Q: What does r2SCAN give for monoclinic Sc4InAlN6 (C2/m)?
A: The formation energy is -1.61 eV per atom.